Computed values

With PBE0-D3(BJ), we obtain for gaseous Ge(thd)2 (thd: 2,2,6,6-tetramethyl-3,5-heptanedionato) a permanent electric dipole moment of 3.54 D, an energy of the highest occupied molecular orbital of -6.44 eV, a theoretical E_gap (HOMO-LUMO) of 5.17 eV, an E_ZPE of 1482.3 kJ/mol, a standard entropy S° at 298 K of 826 J/(mol K) and a harmonic wavenumber of the strongest infrared band of 1566 cm⁻¹.